DFT results

Within PBEsol0, BiPt4La4Sb3 (P-43m) (remark: doubtful: it includes the strain energy of another functional's geometry) is found to have a formation energy referenced to the F-43m phases of LaPtBi and LaPtSb of 1.091 meV/atom.